Calculated properties

Crystal & Space group & Functional & Result \\
\hline
C6Si5Sn & P3m1 & PET-MAD-S 1.6 (machine-learned potential) & volume 11 Å³ per atom \\
AgRu & P-6m2 & r2SCAN+rVV10 & volume 15 Å³ per atom \\
As2BeGe & I-42d & DFT-r2SCAN & density 4.850 g/cm³; mean distance to the nearest neighbour 2.303 Å; lattice constant a 5.404 Å; lattice constant c 10.86 Å; mean distance from the Be site to its 4 nearest neighbours 2.259 Å \\
MoTe4Ti & P-6m2 & DFT (LDA) & density of states within about 0.2 eV of the Fermi level 0.366 states/eV per atom \\